Task: estimate the HSE06 result for W_i migration in zinc blende BN (2+ charge state) (remark: r2SCAN's value in the smaller cell, where this and the later corrections are taken, differs from the larger cell's by 0.29 eV; this method missed its lab check).
Answer: three-dimensional diffusion barrier 2.17 eV

Q: What does HSE06 give for the Ag3FeF8 (100) surface (No. 1) (4 F termination above Ag2Fe, from the bulk band edges)?
A: The CBM depth below vacuum is 8.16 eV.

Task: estimate the r2SCAN+rVV10 result for the Ag2HgSnTe2Se2 (001) surface (No. 5) (half a layer of Hg termination above Te).
Answer: calculated energy gap at the surface 0.12 eV

Task: estimate the HSE06 result for the CsOH·2H2O (100) surface (No. 29) (OH termination above H and OH, from the bulk band edges).
Answer: VBM depth below vacuum 7.51 eV